r2SCAN run on WGe2 on H-terminated diamond(001) finished: areal energy density of the interface = 1.36 J m-2